compound  system  method  remark  result
V_O near the interface of orthorhombic Hf0.5Zr0.5O2 with its (100) face on amorphous SiO2  distance from interface 2 into o-Hf0.5Zr0.5O2: 1.8 Å, site bonded to 1 hafnium and 2 zirconium atoms  HISS  one site in one model; the same calculation in HSE06 missed its lab check  E_t − E_V (+1/0, o-Hf0.5Zr0.5O2) 4.68 eV; E_t − E_V (0/-2, o-Hf0.5Zr0.5O2) 5.76 eV
hydrogen interstitial near the interface between orthorhombic Hf0.5Zr0.5O2(100) and amorphous Al2O3  2.5 Å deep in the amorphous Al2O3 measured from interface #2, number of bonds: 1 to O for charge +1 e, 2 to Al for charge -1 e  HSE06 hybrid DFT  one site in one model; a metastable level; this method missed its lab check  E_t − E_V (0/-1, o-Hf0.5Zr0.5O2) 1.82 eV; transition level below conduction band of orthorhombic Hf0.5Zr0.5O2 (0/-1) 3.75 eV; thermodynamic charge-state transition energy (0/-1) measured from the valence band top of amorphous Al2O3 1.44 eV; trap level (0/-1) below E_C of a-Al2O3 4.00 eV